Simulation summary

interstitial H near the a-La2O3/a-SiO2 interface, z = 4.0 Å into a-La2O3 (z = 0 at interface 1), nearest bonded atoms 1 O at q = +2 and 2 La at q = -1 | r2SCAN meta-GGA (remark: one site in one model; a metastable level in HSE06; the H stays a proton, with its electrons on the stack's own atoms; a charge may be bound only by the small cell; its depth differs with its charge; the same calculation in HSE06 missed its lab check) | (0/-1) charge transition level above the VBM of amorphous La2O3: 1.57 eV
interstitial H near the interface of amorphous La2O3 on amorphous HfO2, 1.2 Å into the amorphous La2O3 from interface 1, bonded to 1 O at charge +1, bonded to 3 La at charge -1 | r2SCAN meta-GGA (remark: one site in one model; includes a wider rearrangement of the stack; not converged with the cell's size; the same calculation in HSE06 missed its lab check) | (+1/-1) charge transition level above the VBM of amorphous La2O3: 2.27 eV